Relaxed structures from a DFT study of Sn substituting for Ni at the Σ9 (221)[1-10] symmetric tilt grain boundary in CsCl-type NiAl

They can include metastable forms and reference structures, such as a clean host or a free molecule. Learned potentials proposed many of the starting structures, and made any amorphous part.

A periodic cell (84 Al, 83 Ni and 1 Sn atoms), relaxed in r2SCAN with the first 21 atoms held:
168
Lattice="6.075 6.075 0 -6.075 6.075 0 0 0 27.7289" pbc="T T T"
Al -4.05 4.291 0.31
Al 0 4.291 0.31
Al 4.05 4.291 0.31
Ni 0 2.107 1.282
Ni -4.05 6.519 1.345
Ni 0 6.519 1.345
Ni 4.05 6.519 1.345
Ni -2.025 8.182 1.282
Ni 2.025 8.182 1.282
Ni -2.025 4.365 26.165
Ni 2.025 4.366 26.165
Ni 0 10.44 26.165
Ni -4.05 5.968 26.339
Ni 0 5.968 26.339
Ni 4.05 5.968 26.339
Al -2.025 2.268 27.45
Al 2.025 2.268 27.45
Al 0 8.343 27.45
Al 0 0.327 27.491
Al -2.025 6.402 27.491
Al 2.025 6.402 27.491
Al -2.025 5.568 2.267
Al 2.025 5.568 2.268
Al 0 11.643 2.267
Al -2.025 2.729 2.735
Al 2.025 2.729 2.736
Ni -4.052 4.197 2.723
Ni -0.001 4.196 2.726
Ni 4.048 4.196 2.725
Al -0.001 8.804 2.735
Ni -0.001 1.571 3.64
Ni -2.024 7.646 3.64
Ni 2.025 7.647 3.639
Al -4.05 6.248 3.983
Al 0 6.248 3.985
Al 4.049 6.248 3.985
Ni -2.024 4.793 4.511
Ni 2.024 4.79 4.51
Ni -0.003 10.868 4.511
Al 0 3.502 5.014
Al -2.027 9.577 5.013
Al 2.024 9.582 5.008
Ni 2.024 2.145 5.411
Ni -2.027 2.151 5.406
Ni 0 8.226 5.407
Al -0.002 0.785 5.925
Al -2.024 6.86 5.924
Al 2.024 6.859 5.92
Ni -4.051 5.526 6.377
Ni 0.001 5.522 6.38
Ni 4.047 5.522 6.38
Al -2.025 4.167 6.879
Al 2.023 4.161 6.875
Al -0.004 10.242 6.879
Ni -0.003 2.808 7.366
Ni -2.027 8.883 7.366
Ni 2.023 8.89 7.351
Al -4.053 7.549 7.809
Al 0 7.554 7.795
Al 4.046 7.554 7.796
Ni -0.008 0.119 8.321
Ni -2.022 6.195 8.32
Ni 2.023 6.185 8.307
Al -4.053 4.846 8.736
Al -0.002 4.834 8.751
Al 4.046 4.833 8.75
Ni 2.022 3.527 9.25
Ni -2.029 3.531 9.258
Ni -0.002 9.606 9.259
Al -0.005 2.105 9.743
Al -2.028 8.18 9.743
Al 2.022 8.181 9.713
Ni -4.053 6.816 10.121
Ni 0.005 6.82 10.087
Ni 4.039 6.818 10.088
Al -2.029 5.574 10.828
Al 2.021 5.555 10.83
Al -0.003 11.649 10.829
Ni -4.053 4.106 11.018
Ni -0.016 4.099 11.065
Ni 4.059 4.099 11.065
Al 2.02 2.79 11.54
Al -2.015 2.754 11.569
Al -0.02 8.829 11.569
Ni 2.02 7.747 12.203
Ni 0.02 1.719 12.309
Ni -2.057 7.794 12.309
Ni 0.035 6.201 12.399
Ni 4.004 6.2 12.4
Ni -4.056 6.151 12.489
Al 2.019 9.764 13.376
Al -1.913 5.728 13.53
Al -0.123 11.804 13.53
Al 0.013 3.813 13.561
Al 2.019 5.763 13.615
Al -2.05 9.887 13.561
Al -0.012 7.869 14.143
Al 4.05 7.87 14.143
Al -4.056 7.999 14.054
Ni -2.008 3.978 15.13
Ni -0.029 10.053 15.13
Ni 2.019 3.993 15.177
Ni 0.017 5.646 15.174
Ni 4.023 5.645 15.174
Sn -4.055 5.487 15.3
Al -0.173 0.606 16.181
Al 2.021 6.561 16.154
Al -1.861 6.68 16.181
Ni -4.053 7.863 16.542
Al 0 3.373 16.643
Ni 0.046 7.982 16.613
Ni 3.997 7.982 16.614
Al -2.032 9.448 16.643
Al 2.022 9.298 16.924
Ni -2.038 4.544 17.549
Ni 0.012 10.62 17.549
Ni 2.023 4.52 17.559
Al 0.012 5.906 17.915
Al 4.031 5.906 17.916
Al -4.053 5.962 18.084
Ni -0.014 1.29 18.418
Ni 2.021 7.305 18.445
Ni -2.018 7.364 18.418
Al -2.032 2.577 18.929
Al 2.022 2.56 18.9
Al 0 8.652 18.928
Ni 0.001 3.913 19.319
Ni -2.031 9.987 19.319
Ni 2.022 10.004 19.381
Al -2.016 5.292 19.86
Al 2.022 5.265 19.86
Al -0.015 11.367 19.86
Ni 0.007 6.621 20.305
Ni 4.037 6.621 20.305
Ni -4.053 6.644 20.387
Al -0.011 1.904 20.802
Al -2.02 7.979 20.802
Al 2.022 7.971 20.811
Ni 2.021 3.242 21.281
Ni -2.034 3.257 21.285
Ni 0.002 9.332 21.285
Al -0.004 4.587 21.724
Al 4.047 4.587 21.723
Al -4.053 4.592 21.75
Ni 2.021 5.941 22.253
Ni -2.026 5.955 22.261
Ni -0.007 12.03 22.261
Al -4.053 7.306 22.706
Al 0 7.299 22.673
Al 4.044 7.299 22.673
Ni -0.008 2.542 23.19
Ni -2.022 8.617 23.19
Ni 2.023 8.611 23.196
Al -2.028 3.954 23.661
Al 2.023 3.952 23.658
Al -0.001 10.029 23.661
Ni -4.053 5.302 24.049
Ni -0.005 5.307 24.033
Ni 4.049 5.307 24.032
Al -0.003 0.498 24.76
Al -2.025 6.574 24.76
Al 2.023 6.569 24.757
Ni -4.053 8.045 24.983
Ni -0.002 8.039 24.973
Ni 4.047 8.039 24.973
Al -0.002 3.273 25.524
Al -2.025 9.348 25.523
Al 2.024 9.34 25.528

A slab (84 Al, 83 Ni and 1 Sn atoms), relaxed in r2SCAN with the first 21 atoms held:
168
Lattice="6.075 6.075 0 -6.075 6.075 0 0 0 39.63" pbc="T T F"
Ni -2.024 4.349 16.581
Ni 2.026 4.349 16.581
Ni 0.001 10.424 16.581
Ni -4.049 5.957 16.733
Ni 0.001 5.957 16.733
Ni 4.051 5.957 16.733
Al -2.024 2.251 17.849
Al 2.026 2.251 17.849
Al 0.001 8.326 17.849
Al 0.001 0.313 17.891
Al -2.024 6.388 17.891
Al 2.026 6.388 17.891
Al -4.049 4.27 18.435
Al 0.001 4.27 18.435
Al 4.051 4.27 18.435
Ni 0.001 2.087 19.417
Ni -2.024 8.162 19.417
Ni 2.026 8.162 19.417
Ni -4.049 6.499 19.472
Ni 0.001 6.499 19.472
Ni 4.051 6.499 19.472
Al 0.004 0.61 6.496
Al -2.021 6.685 6.496
Al 2.029 6.685 6.496
Ni -4.045 8.02 7.013
Ni 0.005 8.021 7.013
Ni 4.055 8.021 7.013
Al 0.004 3.304 7.236
Al -2.021 9.379 7.236
Al 2.029 9.379 7.236
Ni -2.021 4.577 7.859
Ni 2.029 4.577 7.859
Ni 0.004 10.652 7.859
Al -4.047 5.936 8.208
Al 0.003 5.936 8.208
Al 4.053 5.936 8.208
Ni 0.003 1.225 8.836
Ni -2.022 7.3 8.836
Ni 2.028 7.3 8.836
Al -2.023 2.574 9.283
Al 2.027 2.574 9.283
Al 0.002 8.649 9.283
Ni 0.003 3.94 9.694
Ni -2.022 10.015 9.694
Ni 2.028 10.015 9.694
Al -2.023 5.277 10.21
Al 2.027 5.277 10.21
Al 0.002 11.352 10.21
Ni -4.047 6.618 10.671
Ni 0.003 6.618 10.671
Ni 4.053 6.618 10.672
Al 0.002 1.907 11.176
Al -2.023 7.982 11.176
Al 2.027 7.982 11.176
Ni -2.023 3.258 11.644
Ni 2.026 3.258 11.644
Ni 0.002 9.333 11.644
Al -4.048 4.591 12.102
Al 0.002 4.591 12.102
Al 4.051 4.591 12.102
Ni -2.025 5.954 12.623
Ni 2.025 5.954 12.623
Ni 0 12.029 12.623
Al -4.049 7.307 13.047
Al 0.001 7.307 13.047
Al 4.051 7.307 13.047
Ni 0 2.54 13.567
Ni -2.025 8.615 13.567
Ni 2.025 8.615 13.568
Al -2.024 3.953 14.038
Al 2.026 3.953 14.038
Al 0.001 10.028 14.038
Ni -4.051 5.316 14.409
Ni 0 5.317 14.409
Ni 4.05 5.316 14.408
Al 0 0.491 15.147
Al -2.025 6.566 15.147
Al 2.026 6.566 15.147
Ni -4.05 8.033 15.358
Ni 0 8.033 15.359
Ni 4.05 8.033 15.359
Al 0.001 3.279 15.897
Al -2.024 9.354 15.897
Al 2.026 9.354 15.897
Al -2.024 5.572 20.413
Al 2.026 5.571 20.413
Al 0.001 11.648 20.413
Al -2.025 2.721 20.874
Al 2.026 2.721 20.874
Ni -4.05 4.189 20.867
Ni 0 4.189 20.869
Ni 4.05 4.189 20.868
Al 0.001 8.796 20.874
Ni 0.001 1.579 21.797
Ni -2.024 7.652 21.799
Ni 2.026 7.652 21.799
Al 0.001 6.248 22.136
Al 4.052 6.25 22.136
Al -4.049 6.25 22.135
Ni -2.025 4.8 22.665
Ni 2.028 4.801 22.665
Ni 0.002 10.875 22.662
Al 0.002 3.512 23.17
Al -2.022 9.587 23.169
Al 2.026 9.587 23.169
Ni -2.024 2.154 23.575
Ni 2.027 2.154 23.576
Ni 0.001 8.226 23.574
Al 0.002 0.793 24.09
Al -2.023 6.866 24.093
Al 2.027 6.866 24.093
Ni -4.048 5.535 24.537
Ni 0.002 5.533 24.54
Ni 4.052 5.535 24.539
Al -2.023 4.178 25.047
Al 2.027 4.178 25.047
Al 0.002 10.253 25.04
Ni 0.002 2.824 25.525
Ni -2.021 8.896 25.524
Ni 2.025 8.896 25.524
Al -4.046 7.563 25.982
Al 0.002 7.56 25.982
Al 4.051 7.563 25.983
Ni 0.003 0.129 26.496
Ni -2.02 6.202 26.506
Ni 2.026 6.203 26.505
Al -4.047 4.858 26.911
Al 0.003 4.858 26.924
Al 4.052 4.858 26.911
Ni -2.022 3.557 27.435
Ni 2.028 3.557 27.435
Ni 0.003 9.628 27.425
Al 0.002 2.126 27.894
Al -2.022 8.197 27.9
Al 2.026 8.197 27.9
Ni -4.047 6.819 28.308
Ni 0.002 6.832 28.312
Ni 4.052 6.82 28.309
Al -2.019 5.593 29.098
Al 2.026 5.593 29.098
Al 0.003 11.663 29.068
Ni -4.042 4.133 29.21
Ni 0.005 4.126 29.238
Ni 4.051 4.132 29.21
Al -2.022 2.787 29.732
Al 2.03 2.786 29.732
Al 0.004 8.893 29.737
Ni 0.004 1.729 30.39
Ni -2.001 7.826 30.427
Ni 2.01 7.826 30.427
Ni -4.04 6.201 30.638
Ni 0.005 6.189 30.636
Ni 4.051 6.2 30.639
Al -2.136 9.912 31.64
Al 2.146 9.912 31.64
Al 0.005 3.813 31.694
Al 0.006 12.033 31.917
Al -2.022 6.026 31.998
Al 2.033 6.026 31.998
Al -4.073 7.908 32.303
Al 0.004 7.913 32.281
Al 4.082 7.907 32.304
Ni -1.994 4.021 33.15
Ni 2.004 4.021 33.15
Ni -4.074 5.583 33.15
Ni 0.006 5.617 33.155
Ni 4.085 5.582 33.15
Sn 0.007 10.123 33.946

A slab (84 Al, 83 Ni and 1 Sn atoms), relaxed in r2SCAN with the first 21 atoms held:
168
Lattice="6.075 6.075 0 -6.075 6.075 0 0 0 39.63" pbc="T T F"
Ni -2.024 4.349 16.581
Ni 2.026 4.349 16.581
Ni 0.001 10.424 16.581
Ni -4.049 5.957 16.733
Ni 0.001 5.957 16.733
Ni 4.051 5.957 16.733
Al -2.024 2.251 17.849
Al 2.026 2.251 17.849
Al 0.001 8.326 17.849
Al 0.001 0.313 17.891
Al -2.024 6.388 17.891
Al 2.026 6.388 17.891
Al -4.049 4.27 18.435
Al 0.001 4.27 18.435
Al 4.051 4.27 18.435
Ni 0.001 2.087 19.417
Ni -2.024 8.162 19.417
Ni 2.026 8.162 19.417
Ni -4.049 6.499 19.472
Ni 0.001 6.499 19.472
Ni 4.051 6.499 19.472
Al 0.003 0.61 6.495
Al -2.022 6.685 6.495
Al 2.028 6.686 6.495
Ni -4.046 8.021 7.012
Ni 0.004 8.021 7.012
Ni 4.054 8.021 7.012
Al 0.003 3.305 7.235
Al -2.022 9.38 7.235
Al 2.028 9.38 7.235
Ni -2.022 4.578 7.86
Ni 2.028 4.578 7.86
Ni 0.003 10.653 7.86
Al -4.048 5.937 8.207
Al 0.002 5.937 8.208
Al 4.052 5.937 8.208
Ni 0.003 1.225 8.836
Ni -2.022 7.3 8.836
Ni 2.028 7.3 8.836
Al -2.023 2.575 9.283
Al 2.026 2.575 9.283
Al 0.002 8.65 9.283
Ni 0.002 3.941 9.693
Ni -2.023 10.016 9.693
Ni 2.027 10.016 9.693
Al -2.024 5.278 10.21
Al 2.026 5.278 10.21
Al 0.001 11.352 10.21
Ni -4.048 6.619 10.671
Ni 0.002 6.619 10.672
Ni 4.052 6.619 10.672
Al 0.001 1.907 11.176
Al -2.024 7.982 11.176
Al 2.026 7.982 11.176
Ni -2.024 3.258 11.644
Ni 2.026 3.258 11.644
Ni 0.001 9.333 11.644
Al -4.049 4.591 12.102
Al 0.001 4.591 12.102
Al 4.051 4.591 12.102
Ni -2.025 5.954 12.623
Ni 2.025 5.954 12.623
Ni 0 12.029 12.623
Al -4.049 7.307 13.046
Al 0.001 7.307 13.047
Al 4.051 7.307 13.047
Ni 0 2.54 13.567
Ni -2.025 8.615 13.567
Ni 2.025 8.615 13.568
Al -2.025 3.953 14.038
Al 2.026 3.953 14.038
Al 0 10.028 14.038
Ni -4.051 5.317 14.408
Ni -0.001 5.317 14.409
Ni 4.049 5.316 14.409
Al 0 0.491 15.147
Al -2.025 6.566 15.147
Al 2.025 6.566 15.147
Ni -4.051 8.033 15.358
Ni 0 8.033 15.358
Ni 4.049 8.033 15.359
Al 0.001 3.279 15.897
Al -2.024 9.354 15.897
Al 2.026 9.354 15.897
Al -2.025 5.571 20.413
Al 2.026 5.571 20.412
Al 0.001 11.646 20.413
Al -2.024 2.721 20.874
Al 2.025 2.719 20.875
Ni -4.051 4.189 20.867
Ni -0.001 4.188 20.869
Ni 4.048 4.188 20.869
Al -0.001 8.796 20.874
Ni 0 1.575 21.798
Ni -2.026 7.651 21.798
Ni 2.025 7.655 21.795
Al -4.05 6.247 22.14
Al 0.001 6.25 22.134
Al 4.049 6.25 22.134
Ni -2.023 4.802 22.665
Ni 2.025 4.798 22.661
Ni -0.002 10.877 22.666
Al 0 3.509 23.17
Al -2.026 9.584 23.17
Al 2.025 9.59 23.169
Ni 2.024 2.149 23.579
Ni -2.026 2.153 23.571
Ni -0.001 8.228 23.572
Al 0 0.79 24.095
Al -2.026 6.865 24.095
Al 2.024 6.868 24.087
Ni -4.051 5.533 24.547
Ni 0.003 5.531 24.534
Ni 4.045 5.532 24.534
Al -2.025 4.178 25.046
Al 2.023 4.175 25.042
Al -0.003 10.253 25.046
Ni 0.002 2.82 25.527
Ni -2.031 8.895 25.528
Ni 2.023 8.901 25.521
Al -4.052 7.555 25.999
Al -0.003 7.562 25.975
Al 4.049 7.561 25.975
Ni -0.001 0.128 26.508
Ni -2.027 6.203 26.508
Ni 2.023 6.202 26.489
Al -4.053 4.863 26.925
Al -0.002 4.855 26.916
Al 4.047 4.856 26.916
Ni -2.025 3.552 27.432
Ni 2.023 3.558 27.426
Ni -0.004 9.627 27.432
Al -0.001 2.123 27.897
Al -2.03 8.198 27.897
Al 2.022 8.199 27.884
Ni -0.002 6.826 28.297
Ni 4.045 6.827 28.296
Ni -4.053 6.823 28.37
Al -2.025 5.573 29.062
Al 2.022 5.589 29.062
Al -0.005 11.649 29.062
Ni -4.052 4.113 29.217
Ni -0.006 4.122 29.231
Ni 4.053 4.122 29.231
Al -2.017 2.787 29.742
Al 2.023 2.838 29.726
Al -0.012 8.862 29.741
Ni 0.034 1.711 30.395
Ni -2.063 7.786 30.395
Ni 2.022 7.796 30.365
Ni 0.012 6.199 30.613
Ni 4.035 6.199 30.613
Ni -4.051 6.125 30.709
Al -0.002 3.792 31.696
Al -2.027 9.866 31.696
Al 2.023 9.853 31.677
Al -1.991 5.913 31.88
Al -0.037 11.986 31.878
Al 2.024 6.011 31.963
Al -4.053 7.946 32.232
Al -0.03 7.898 32.293
Al 4.075 7.899 32.294
Ni 2.024 4.027 33.131
Ni 0.001 5.61 33.135
Ni 4.048 5.61 33.135
Ni -2.053 4.013 33.155
Ni 0.023 10.086 33.155
Sn -4.055 5.579 33.892

A slab (84 Al, 83 Ni and 1 Sn atoms), relaxed in r2SCAN with the first 21 atoms held:
168
Lattice="6.075 6.075 0 -6.075 6.075 0 0 0 39.63" pbc="T T F"
Ni -2.024 4.349 16.581
Ni 2.026 4.349 16.581
Ni 0.001 10.424 16.581
Ni -4.049 5.957 16.733
Ni 0.001 5.957 16.733
Ni 4.051 5.957 16.733
Al -2.024 2.251 17.849
Al 2.026 2.251 17.849
Al 0.001 8.326 17.849
Al 0.001 0.313 17.891
Al -2.024 6.388 17.891
Al 2.026 6.388 17.891
Al -4.049 4.27 18.435
Al 0.001 4.27 18.435
Al 4.051 4.27 18.435
Ni 0.001 2.087 19.417
Ni -2.024 8.162 19.417
Ni 2.026 8.162 19.417
Ni -4.049 6.499 19.472
Ni 0.001 6.499 19.472
Ni 4.051 6.499 19.472
Sn 0.005 10.065 5.268
Al 0.001 0.592 6.422
Al -2.049 6.685 6.492
Al 2.052 6.684 6.492
Ni 0.003 8.056 6.889
Ni -4.072 8.003 7.03
Ni 4.076 8.002 7.03
Al 0.001 3.301 7.249
Al -2.082 9.353 7.289
Al 2.086 9.353 7.29
Ni -2.011 4.594 7.875
Ni 2.014 4.593 7.875
Ni 0.001 10.647 7.857
Al -4.056 5.929 8.219
Al 4.057 5.928 8.22
Al 0.001 5.954 8.19
Ni 0.001 1.211 8.804
Ni -2.027 7.291 8.836
Ni 2.028 7.292 8.835
Al -2.017 2.576 9.29
Al 2.017 2.575 9.29
Al 0 8.643 9.252
Ni 0.001 3.955 9.703
Ni -2.027 10.007 9.704
Ni 2.028 10.008 9.704
Al -2.026 5.279 10.223
Al 2.027 5.279 10.223
Al 0 11.342 10.213
Ni -4.058 6.618 10.675
Ni 0.001 6.622 10.663
Ni 4.059 6.618 10.675
Al 0 1.906 11.164
Al -2.027 7.979 11.177
Al 2.027 7.98 11.177
Ni -2.02 3.258 11.649
Ni 2.019 3.257 11.649
Ni 0 9.321 11.646
Al -4.051 4.587 12.105
Al 0 4.599 12.108
Al 4.051 4.587 12.105
Ni -2.028 5.956 12.631
Ni 2.025 5.955 12.631
Ni -0.002 12.029 12.613
Al -4.053 7.304 13.049
Al 0 7.302 13.046
Al 4.051 7.305 13.049
Ni -0.001 2.544 13.559
Ni -2.027 8.611 13.57
Ni 2.024 8.611 13.571
Al -2.027 3.953 14.04
Al 2.026 3.953 14.04
Al 0 10.028 14.035
Ni -4.055 5.314 14.409
Ni -0.001 5.314 14.417
Ni 4.051 5.314 14.41
Al -0.001 0.491 15.146
Al -2.028 6.566 15.149
Al 2.026 6.566 15.149
Ni -4.053 8.033 15.359
Ni -0.001 8.033 15.357
Ni 4.051 8.033 15.359
Al 0 3.275 15.898
Al -2.025 9.353 15.899
Al 2.025 9.353 15.899
Al -2.024 5.573 20.413
Al 2.026 5.573 20.414
Al 0.001 11.65 20.413
Al -2.024 2.722 20.874
Al 2.025 2.723 20.874
Ni -4.05 4.19 20.868
Ni 0 4.19 20.869
Ni 4.05 4.191 20.867
Al 0 8.798 20.873
Ni 0 1.582 21.8
Ni -2.025 7.654 21.797
Ni 2.025 7.654 21.798
Al -4.05 6.252 22.136
Al 0.001 6.251 22.137
Al 4.051 6.252 22.136
Ni -2.025 4.803 22.664
Ni 2.025 4.803 22.665
Ni 0 10.876 22.661
Al 0.001 3.516 23.174
Al -2.025 9.59 23.169
Al 2.026 9.589 23.169
Ni -2.024 2.156 23.578
Ni 2.024 2.156 23.579
Ni 0 8.231 23.573
Al 0.001 0.795 24.095
Al -2.025 6.87 24.093
Al 2.026 6.87 24.093
Ni -4.05 5.537 24.538
Ni 0 5.54 24.541
Ni 4.051 5.537 24.538
Al -2.022 4.184 25.047
Al 2.023 4.184 25.047
Al 0 10.258 25.041
Ni 0 2.828 25.534
Ni -2.029 8.903 25.523
Ni 2.03 8.903 25.523
Al -4.051 7.562 25.984
Al 0 7.571 25.978
Al 4.051 7.562 25.985
Ni 0.002 0.127 26.505
Ni -2.021 6.212 26.506
Ni 2.023 6.212 26.507
Al -4.044 4.861 26.912
Al 0 4.871 26.922
Al 4.045 4.86 26.912
Ni -2.016 3.552 27.432
Ni 2.018 3.552 27.432
Ni 0.001 9.642 27.426
Al 0 2.114 27.907
Al -2.029 8.209 27.894
Al 2.029 8.209 27.894
Ni -4.046 6.817 28.313
Ni 4.047 6.816 28.314
Ni 0 6.856 28.309
Al -2.02 5.593 29.09
Al 2.022 5.593 29.091
Al 0.001 11.672 29.092
Ni -4.033 4.14 29.216
Ni 0.002 4.119 29.214
Ni 4.038 4.141 29.216
Al -2.01 2.784 29.741
Al 2.012 2.784 29.742
Al 0.001 8.923 29.731
Ni 0.001 1.706 30.443
Ni -2.004 7.826 30.381
Ni 2.007 7.827 30.383
Ni 0.003 6.19 30.603
Ni -4.066 6.194 30.66
Ni 4.071 6.194 30.661
Al 0.002 3.851 31.66
Al -2.157 9.892 31.652
Al 2.161 9.894 31.652
Al -2 6.059 31.961
Al 2.004 6.059 31.962
Al 0.003 11.906 32.028
Al 0 7.963 32.228
Al -4.146 7.915 32.325
Al 4.149 7.915 32.326
Ni -1.964 4.055 33.128
Ni 1.967 4.055 33.128
Ni -3.963 5.624 33.127
Ni 3.968 5.623 33.126
Ni 0.002 5.673 33.145

A slab (84 Al and 84 Ni atoms), relaxed in r2SCAN with the first 21 atoms held:
168
Lattice="6.075 6.075 0 -6.075 6.075 0 0 0 39.63" pbc="T T F"
Ni -2.024 4.349 16.581
Ni 2.026 4.349 16.581
Ni 0.001 10.424 16.581
Ni -4.049 5.957 16.733
Ni 0.001 5.957 16.733
Ni 4.051 5.957 16.733
Al -2.024 2.251 17.849
Al 2.026 2.251 17.849
Al 0.001 8.326 17.849
Al 0.001 0.313 17.891
Al -2.024 6.388 17.891
Al 2.026 6.388 17.891
Al -4.049 4.27 18.435
Al 0.001 4.27 18.435
Al 4.051 4.27 18.435
Ni 0.001 2.087 19.417
Ni -2.024 8.162 19.417
Ni 2.026 8.162 19.417
Ni -4.049 6.499 19.472
Ni 0.001 6.499 19.472
Ni 4.051 6.499 19.472
Ni 0 10.201 5.809
Al 0 0.495 6.41
Al -2.028 6.676 6.488
Al 2.03 6.676 6.488
Ni -4.051 8.006 7.014
Ni 0.001 8.007 6.978
Ni 4.053 8.006 7.013
Al 0 3.282 7.232
Al -2.016 9.397 7.176
Al 2.017 9.397 7.176
Ni -2.031 4.572 7.843
Ni 2.032 4.572 7.843
Ni 0.001 10.688 8.013
Al -4.037 5.95 8.238
Al 0 5.923 8.207
Al 4.037 5.95 8.239
Ni 0 1.224 8.784
Ni -2.013 7.312 8.824
Ni 2.013 7.312 8.824
Al -2.03 2.576 9.277
Al 2.028 2.576 9.278
Al -0.001 8.637 9.293
Ni 0 3.929 9.685
Ni -2.025 10.014 9.678
Ni 2.023 10.014 9.678
Al -2.024 5.274 10.202
Al 2.022 5.274 10.202
Al -0.001 11.373 10.273
Ni -4.036 6.628 10.678
Ni 0 6.609 10.674
Ni 4.035 6.628 10.677
Al -0.001 1.904 11.162
Al -2.021 7.985 11.173
Al 2.02 7.985 11.173
Ni -2.027 3.255 11.642
Ni 2.025 3.254 11.642
Ni -0.001 9.325 11.665
Al -4.048 4.591 12.102
Al -0.001 4.584 12.098
Al 4.048 4.591 12.102
Ni -2.023 5.951 12.618
Ni 2.021 5.951 12.618
Ni -0.001 12.038 12.641
Al -4.046 7.308 13.048
Al 4.045 7.308 13.048
Al 0 7.3 13.05
Ni -0.001 2.538 13.564
Ni -2.023 8.615 13.568
Ni 2.022 8.616 13.568
Al -2.026 3.952 14.036
Al 2.026 3.951 14.036
Al 0 10.031 14.043
Ni -4.049 5.318 14.411
Ni -0.001 5.309 14.408
Ni 4.045 5.317 14.411
Al -2.023 6.566 15.146
Al 2.022 6.566 15.146
Al -0.001 0.492 15.151
Ni -4.049 8.033 15.358
Ni -0.001 8.034 15.359
Ni 4.047 8.033 15.358
Al 0 3.276 15.897
Al -2.024 9.354 15.898
Al 2.026 9.354 15.898
Al -2.024 5.569 20.412
Al 2.026 5.569 20.412
Al 0.001 11.645 20.411
Al -2.025 2.719 20.874
Al 2.025 2.72 20.874
Ni -4.051 4.188 20.867
Ni -0.001 4.187 20.868
Ni 4.049 4.188 20.866
Al 0 8.794 20.873
Ni 0 1.576 21.798
Ni -2.026 7.648 21.795
Ni 2.025 7.648 21.795
Al -4.05 6.247 22.135
Al 0 6.246 22.136
Al 4.051 6.247 22.135
Ni -2.025 4.796 22.662
Ni 2.025 4.797 22.662
Ni 0 10.87 22.659
Al 0 3.509 23.171
Al -2.026 9.583 23.166
Al 2.026 9.583 23.167
Ni -2.025 2.15 23.577
Ni 2.023 2.15 23.577
Ni -0.001 8.225 23.571
Al -0.001 0.788 24.092
Al -2.026 6.863 24.09
Al 2.025 6.863 24.09
Ni -4.052 5.53 24.535
Ni -0.001 5.533 24.539
Ni 4.049 5.53 24.535
Al -2.024 4.177 25.044
Al 2.021 4.177 25.044
Al -0.001 10.25 25.038
Ni -0.002 2.82 25.532
Ni -2.031 8.895 25.52
Ni 2.028 8.895 25.52
Al -4.053 7.554 25.982
Al -0.002 7.563 25.975
Al 4.049 7.554 25.982
Ni -0.001 0.119 26.502
Ni -2.023 6.203 26.502
Ni 2.02 6.203 26.504
Al -4.046 4.852 26.909
Al -0.002 4.863 26.92
Al 4.042 4.852 26.909
Ni -2.019 3.543 27.429
Ni 2.014 3.543 27.429
Ni -0.002 9.633 27.422
Al -0.003 2.104 27.904
Al -2.032 8.2 27.89
Al 2.027 8.2 27.89
Ni -4.049 6.808 28.309
Ni -0.003 6.848 28.306
Ni 4.044 6.806 28.31
Al -2.023 5.583 29.086
Al 2.018 5.583 29.087
Al -0.002 11.662 29.087
Ni -4.036 4.131 29.212
Ni -0.001 4.108 29.21
Ni 4.034 4.131 29.212
Al -2.013 2.774 29.738
Al 2.009 2.774 29.739
Al -0.002 8.915 29.727
Ni -0.002 1.695 30.439
Ni -2.007 7.815 30.374
Ni 2.002 7.816 30.376
Ni -0.001 6.179 30.599
Ni -4.069 6.184 30.655
Ni 4.067 6.183 30.656
Al -2.161 9.88 31.648
Al 2.159 9.881 31.647
Al -0.001 3.841 31.655
Al -2.004 6.048 31.956
Al 2.001 6.049 31.958
Al -0.001 11.892 32.021
Al -0.004 7.953 32.222
Al -4.153 7.903 32.323
Al 4.149 7.903 32.323
Ni -1.967 4.044 33.122
Ni 1.964 4.044 33.122
Ni -3.966 5.612 33.121
Ni 3.965 5.612 33.121
Ni -0.001 5.662 33.139
